Q: What does r2SCAN give for Ta at the Σ3 (112)[1-10] symmetric tilt grain boundary (coherent twin) in bcc Mo (1.37 solute atoms per nm²) (remark: this method missed its lab check; the solute's site lies off the boundary plane)?
A: The solute segregation energy from its most stable site in bulk Mo to the most favourable segregation site (negative for exothermic segregation) is 0.03 eV.